Formula & Symmetry & Theory & E_f [eV per atom] \\
\hline
SnIn2ZnP4 & I-42m & DFT (PBEsol) & -0.19 \\